ThH2Cl2 (R-3m) / r²SCAN+rVV10 / electrons per atom (filled shells, Th 6d) 2.2 / electrons per atom (filled shells, Th 5f) 0.6 / band centre from the valence band top (filled shells, Th 5f) -1.33 eV / electrons per atom (filled shells, H 1s) 1.0 / band centre from the valence band top (filled shells, H 1s) -2.30 eV / electrons per atom (filled shells, Cl 3p) 5.3